Computed values

crystal & system & method & length of the Nb-F bond being cleaved [Å] & Mayer bond order for the Nb-F bond being cleaved & length of the Si-Cl bond being cleaved [Å] & Mayer bond order for the Si-Cl bond being cleaved & interatomic distance R(Nb-Cl) of the incipient bond [Å] & Mayer's bond order for the nascent niobium-chlorine bond \\
\hline
transition structure for formation of NbClF$_{4}$ and SiF(CH$_{3}$)$_{3}$ via gas-phase ligand exchange of NbF$_{5}$ with SiCl(CH$_{3}$)$_{3}$ & on the singlet surface & ωB97X-D3(BJ) & 2.03 & 0.44 & 2.56 & 0.41 & 2.46 & 0.67 \\